Computed values

At the GW (G0W0@HSE06) level, RbLiCuAs (space group P21/m, #11) (+3% biaxial strain in the (001) plane) shows a calculated bandgap energy of 1.4 eV.
At the PBEsol0 level, ordered Bi2Te2Se0.5S0.5 (space group P2/m, #10) (-1.5% uniaxial strain along [010]) shows a calculated Eg^dir of 1.419 eV.
According to PBEsol, Cs2KRhCl6 (space group Fm-3m, #225) (on the lattice of Cs2AgRhCl6) has a 50th-percentile optical transition energy of 8.589 eV.
According to HSE06+D3, tetragonal CHN has a unit-cell edge length c of 4.251 Å, a ρ of 1.079 g/cm^3 and a mean NN distance of 1.105 Å. Experimentally, it has c = 4.34 Å (tetragonal, 193 K).
According to HSE06, MgTe (magnesium telluride) (space group P63/mmc, #194) (at 4 GPa) has a strong-absorption onset (α = 10 μm⁻¹) of 4.020 eV, a R(589 nm) of 19.05 %, a n at 589 nm of 2.549, a k at 589 nm of 0.001, a n at 193 nm of 2.269 and a k at 193 nm of 2.518.
According to HSE06, Ti5WMn4 (space group P4/mmm, #123) (at 4 GPa) has an electronic density of states near the Fermi level (within about 0.2 eV) of 0.643 states/eV per atom.
At the HSE06 level, GeC (germanium carbide) (space group P3m1, #156) (on the lattice of SiC) shows a mean NN distance of 1.882 Å and a mean distance between the germanium site and the 4 closest atoms of 1.883 Å.
According to r2SCAN, Ru3PtAl4 (space group R-3m, #166) (+0.75% biaxial strain in the (0001) plane) has a volume of 14 A^3/atom.
According to vdW-DF-cx, Ba2CoAuN (space group P4/mmm, #123) (-1% biaxial strain in the (001) plane) has an electronic density of states near the Fermi level (within about 0.2 eV) of 0.464 states/eV per atom.
According to MS-B86bl, W2Ru5Ni (space group Amm2, #38) (+2% biaxial strain in the (001) plane) (remark: doubtful: the average over energy may be far from the value at the Fermi level itself, and can even change the other way) has an electronic density of states near the Fermi level (within about 0.2 eV) of 0.690 states/eV per atom.
According to PBEsol, SrIn (space group Cmcm) has a longitudinal wave velocity of the polycrystalline aggregate of 3.222 km s⁻¹, an isotropic aggregate VS of 1.857 km s⁻¹ and a ΘD (elastic) of 190.2 K.
At the PET-MAD-S 1.6 (machine-learned potential) level, Zn3Ga2Se6 (space group R3, #146) (-1% biaxial strain in the (10-10) plane) shows an E(ε) − E(0) of 1.461 meV per atom and a direction-averaged in-plane stress σip (positive for tension) of -0.970 GPa.
At the rVV10 level, C14H8ClNO2 (space group P212121, #19) (at 1.5 GPa) shows a lowest Γ-point phonon frequency excluding acoustic modes (imaginary reported as negative) of 27.21 cm-1.
At the BEEF-vdW level, VFe2B4 (space group Immm) (remark: doubtful: it includes the strain energy of another functional's geometry) shows a formation energy of -0.5 eV/atom.
At the HSE06+D3 level, C6Br6 (space group P21/c, #14) (on the lattice of C6I6) shows a mean NN distance of 1.635 Å and a mean distance between the Br site and its first-shell neighbors of 1.872 Å.
According to PBEsol, Mg2SnO4 (magnesium orthostannate) (space group C2/m, #12) (+0.75% uniaxial strain along [100]) has an electron effective mass of 0.29 m0.